bare TiN(100), tricarbonyl(1,3-cyclohexadiene)ruthenium adsorbed on a full inhibitor layer of butanal (bound by butanal → C4H7O* + ½ H2; 5.6 per nm²), 1.78 nm² cell by transition-state theory on r2SCAN+rVV10 (remark: not checked against measurements; its electronic state is in doubt; with estimated vibrations) => Arrhenius activation energy of molecular desorption at 250 °C 0.54 eV, log₁₀ of the Arrhenius prefactor for desorption of the intact molecule, in s⁻¹, at 250 °C 18.1, log10 of the first-order rate constant for molecular desorption in s⁻¹ at 150 °C 11.7, log10 of the first-order rate constant for molecular desorption in s⁻¹ at 250 °C 12.9
clean Mo(110), MoO2Cl2 adsorbed on a full inhibitor layer of hexanethiol (bound by HexSH → C6H13* + S* + ½ H2; 2.6 per nm²), 1.54 nm² cell by transition-state theory on rev-vdW-DF2//r2SCAN+rVV10 (remark: not checked against measurements; the inhibitors move aside, over an unknown barrier; with estimated vibrations) => Arrhenius activation energy of molecular desorption at 400 °C 2.02 eV, log10 of the first-order rate constant for molecular desorption in s⁻¹ at 250 °C -1.3, log10 of the first-order rate constant for molecular desorption in s⁻¹ at 400 °C 3.1, log10 of the first-order rate constant for molecular desorption in s⁻¹ at 550 °C 5.8
amorphous Si3N4 with 4.3 NH2 and 4.3 NH per nm², tricarbonyl(trimethylenemethane)ruthenium adsorbed on a full inhibitor layer of acetic acid (bound by AcOH + NH2* → C2H3O2* + NH3; 4.3 per nm²), less one molecule per cell,, 1.16 nm² cell by transition-state theory on r2SCAN+rVV10 (remark: not checked against measurements; one patch of a glass that a learned potential made; the slab has a lower form; with estimated vibrations) => Arrhenius activation energy of molecular desorption at 250 °C 0.58 eV, log₁₀ of the Arrhenius prefactor for desorption of the intact molecule, in s⁻¹, at 250 °C 17.6, log10 of the first-order rate constant for molecular desorption in s⁻¹ at 150 °C 10.6, log10 of the first-order rate constant for molecular desorption in s⁻¹ at 250 °C 11.9, log10 of the first-order rate constant for molecular desorption in s⁻¹ at 350 °C 12.8
a-Al2O3 with an OH site density of 7.2 sites/nm², bis(cyclopentadienyl)dihydridomolybdenum adsorbed on a full inhibitor layer of (dimethylamino)trimethylsilane (bound by SiMe3(NMe2) + H* → SiC3H9* + C2H7N; 2.7 per nm²), less one molecule per cell,, 1.11 nm² cell by transition-state theory on HSE06-D3(BJ)//r2SCAN+rVV10 (remark: not checked against measurements; one patch of a glass that a learned potential made; the slab has a lower form; with estimated vibrations) => Arrhenius activation energy of molecular desorption at 250 °C 0.91 eV, log10 of the first-order rate constant for molecular desorption in s⁻¹ at 150 °C 6.2, log10 of the first-order rate constant for molecular desorption in s⁻¹ at 250 °C 8.3, log10 of the first-order rate constant for molecular desorption in s⁻¹ at 350 °C 9.7